According to LDA, wurtzite GaN with Sc on 58.3% of the cation sites (stress-free, one quasi-random Sc28Ga20N48 cell, uniform polarization reversal through the layered hexagonal structure) (remark: not checked against measurements) has a ferroelectric switching energy barrier of 17.2 meV per formula unit and an energy of the polarization-reversed state with respect to the starting state, for a fixed dopant arrangement of 2.1 meV per formula unit.
At the PBEsol level, gallium- and scandium-doped Pca2_1 Hf0.5Zr0.5O2 with the two dopants on 6.25% and 6.25% of the cation sites respectively and 3.12% of the O sites vacant for charge compensation (stress-free cell, one SQS of composition Hf14Zr14Ga2Sc2O62, uniform +P to -P reversal, polar ↔ spacer layers) (remark: not checked against measurements; a more distorted form of the stress-free polar phase is lower) shows a ferroelectric switching energy barrier of 51.7 meV per formula unit, an energy of the polarization-reversed state with respect to the starting state, for a fixed dopant arrangement of 37.6 meV per formula unit and a spontaneous polarisation along c, taken as half the switched charge of 43.2 μC/cm².